r2SCAN run on monoclinic silver chromium tin sulfide (Ag2Cr2SnS6) (space group C2/m), 300 K finished: cubic anharmonicity of the forces at classical thermal amplitudes as a percentage of the harmonic term = 17, Γ_4ph as a percentage of Γ_total for heat-carrying phonons = 18, tunnelling contribution as a percentage of thermal conductivity = 2
r²SCAN with spin–orbit coupling run on stannite Cu2HgSiTe4, p-type conduction (remark: The undoped crystal's own electrons and holes change the coefficient by 10 μV/K or more up to 10¹⁸ per cm³ at 300 K, up to 10¹⁹ at 600 K and up to 10²⁰ at 900 K, and the second set's often at heavier doping and lower temperature too. Those values, of which some even have their sign reversed, hang on the gap, and on giving electrons and holes the same relaxation time. r2SCAN usually makes a gap too narrow. HSE06 gives these bands a gap of 0.65 eV) finished: S (600 K, doping 1e+18 cm⁻³) = -81 uV/K, S (600 K, doping 1e+19 cm⁻³) = 137 uV/K, S (600 K, doping 1e+20 cm⁻³) = 161 uV/K, S (600 K, doping 1e+21 cm⁻³) = 70 uV/K
HSE06 with spin–orbit coupling run on monoclinic Pd2P2O7 (palladium pyrophosphate) (space group C2/c), p-type conduction (remark: The holes are so heavy that they may hop rather than move in bands, which the calculation assumes) finished: S (900 K, doping 1e+18 cm⁻³) = 837 uV/K, S (900 K, doping 1e+19 cm⁻³) = 639 uV/K, S (900 K, doping 1e+20 cm⁻³) = 440 uV/K, S (900 K, doping 1e+21 cm⁻³) = 239 uV/K
r2SCAN run on tetragonal Ca3Al2O6 (tricalcium aluminate) (space group I4/mmm), 600 K finished: frequency ω at which the normalized cumulative κ_L reaches 50% = 185 1/cm, frequency ω at which the normalized cumulative κ_L reaches 90% = 528 1/cm